Calculated properties

We ran r²SCAN+rVV10 on Cs2GeSe3 [C2/m, No. 12] and found that its theoretical density is 4.31 g/cm³, its E_hull (compound itself excluded from the hull) is -33 meV atom⁻¹ and its cohesive energy is 3.36 eV per atom. When Cs2GeSe3 (monoclinic) is measured, the density is 4.248 g/cm³ (calculated from X-ray cell).